DFT results

wurtzite beryllium oxide (space group No. 186), carriers: electrons
functional: PBEsol, with HSE06's band energies
μn from full matrix elements, maximum over axes: 460 cm²/(V s)
electron mobility perpendicular to the c axis in a tetragonal, trigonal or hexagonal crystal: 460 cm²/(V s)
electron mobility along the c axis of a tetragonal, trigonal or hexagonal crystal: 450 cm²/(V s)
electron weighted mobility μw (mobility × DOS mass^(3/2)): 200 cm²/(V s)
electron transport relaxation time τe: 150 fs
magnitude of the Seebeck coefficient at an electron concentration of 10¹⁸ cm⁻³ in that model: 390 μV/K

PdBaS2 (space group No. 63), carriers: electrons
functional: PBEsol, with HSE06's band energies
μn from full matrix elements, maximum over axes: 38 cm²/(V s)
electron weighted mobility μw (mobility × DOS mass^(3/2)): 11 cm²/(V s)
electron transport relaxation time τe: 8 fs
magnitude of the Seebeck coefficient at an electron concentration of 10¹⁸ cm⁻³ in that model: 410 μV/K
share of electron resistivity from LA and TA phonon scattering (nearest 5%): 5 %
m*_DOS (electrons, HSE06 bands): 0.55 m0

GaInAg2O4 (space group No. 164), carriers: electrons
functional: PBEsol, with HSE06's band energies
μn from full matrix elements, maximum over axes: 410 cm²/(V s)
electron mobility perpendicular to the c axis in a tetragonal, trigonal or hexagonal crystal: 260 cm²/(V s)
electron mobility along the c axis of a tetragonal, trigonal or hexagonal crystal: 410 cm²/(V s)
electron weighted mobility μw (mobility × DOS mass^(3/2)): 62 cm²/(V s)
electron transport relaxation time τe: 61 fs
magnitude of the Seebeck coefficient at an electron concentration of 10¹⁸ cm⁻³ in that model: 300 μV/K

ferroelectric lithium niobate (space group No. 161)
functional: PBEsol, with HSE06's band energies
remark: not converged
μn from full matrix elements, maximum over axes: 8 cm²/(V s)
electron mobility along the c axis: 8 cm²/(V s)

Ca4SrO5 (space group No. 87), carriers: electrons
functional: PBEsol, with HSE06's band energies
μn from full matrix elements, maximum over axes: 64 cm²/(V s)
electron mobility perpendicular to the c axis in a tetragonal, trigonal or hexagonal crystal: 57 cm²/(V s)
electron mobility along the c axis of a tetragonal, trigonal or hexagonal crystal: 64 cm²/(V s)
electron weighted mobility μw (mobility × DOS mass^(3/2)): 74 cm²/(V s)
electron transport relaxation time τe: 19 fs
magnitude of the Seebeck coefficient at an electron concentration of 10¹⁸ cm⁻³ in that model: 470 μV/K

CuMg2AlSe4 (space group I-4), carriers: electrons
functional: PBEsol, with HSE06's band energies
μn from full matrix elements, maximum over axes: 570 cm²/(V s)
electron mobility perpendicular to the c axis in a tetragonal, trigonal or hexagonal crystal: 570 cm²/(V s)
electron mobility along the c axis: 560 cm²/(V s)
electron weighted mobility μw (mobility × DOS mass^(3/2)): 46 cm²/(V s)
electron transport relaxation time τe: 63 fs
magnitude of the Seebeck coefficient at an electron concentration of 10¹⁸ cm⁻³ in that model: 240 μV/K

CaSr3O4 (space group No. 65), carriers: electrons
functional: PBEsol, with HSE06's band energies
μn from full matrix elements, maximum over axes: 50 cm²/(V s)
electron weighted mobility μw (mobility × DOS mass^(3/2)): 29 cm²/(V s)
electron transport relaxation time τe: 15 fs
magnitude of the Seebeck coefficient at an electron concentration of 10¹⁸ cm⁻³ in that model: 430 μV/K
share of electron resistivity from LA and TA phonon scattering (nearest 5%): 0.00 %
m*_DOS (electrons, HSE06 bands): 0.73 m0

InZn2AgS4 (space group No. 82), carriers: electrons
functional: PBEsol, with HSE06's band energies
μn from full matrix elements, maximum over axes: 510 cm²/(V s)
electron mobility perpendicular to the c axis in a tetragonal, trigonal or hexagonal crystal: 500 cm²/(V s)
electron mobility along the c axis of a tetragonal, trigonal or hexagonal crystal: 480 cm²/(V s)
electron weighted mobility μw (mobility × DOS mass^(3/2)): 40 cm²/(V s)
electron transport relaxation time τe: 56 fs
magnitude of the Seebeck coefficient at an electron concentration of 10¹⁸ cm⁻³ in that model: 240 μV/K

hexagonal Li3Sb (space group P63/mmc), carriers: electrons
functional: PBEsol, with HSE06's band energies
μn from full matrix elements, maximum over axes: 230 cm²/(V s)
electron mobility perpendicular to the c axis in a tetragonal, trigonal or hexagonal crystal: 220 cm²/(V s)
electron mobility along the c axis of a tetragonal, trigonal or hexagonal crystal: 230 cm²/(V s)
electron weighted mobility μw (mobility × DOS mass^(3/2)): 68 cm²/(V s)
electron transport relaxation time τe: 37 fs
magnitude of the Seebeck coefficient at an electron concentration of 10¹⁸ cm⁻³ in that model: 350 μV/K